Formula  Space group  Case  Theory  Result
monoclinic SbAsTe₃  P2₁/m  -  r2SCAN meta-GGA  average nearest-neighbor distance at the 6-coordinate Sb site 3.101 angstrom
tetragonal CaIrGa₆  P4/mmm  -  MS-PBEl  heat of formation -0.42 eV atom⁻¹
rhombohedral Fe₃CoSi₄  R3  (0001) biaxial strain, ε = +3.6%  PBEsol+DMFT  long-time d-shell moment in the paramagnet (maximum over sites) 0.496 μ_B; max. instantaneous d moment 1.688 μ_B; quasiparticle mass renormalization 1.659
In3Ag2Co2Sb3  P3m1  -  r2SCAN meta-GGA  V/N 21.3 Å3/atom